Simulation summary

formula & space group & functional & longitudinal acoustic velocity (polycrystalline average) [km s⁻¹] & shear sound speed (polycrystalline) [km s⁻¹] & Debye temperature (elastic) [K] \\
\hline
Ti6Rh2Mn3Co & I4mm & DFT (PBEsol) & 6.521 & 3.365 & 474.7 \\
Hf3As4 & I-43d & PET-OMat-S (machine-learned potential) & 4.271 & 2.214 & 275.1 \\